Calculations on the (0001) facet of CsGa₇ in No. 166 with r2SCAN yield a work function of 2.47 eV.
With r2SCAN, we obtain for the (031) facet of Ca₂TmCu₆Ge₆ in No. 69 a work function of 4.33 eV.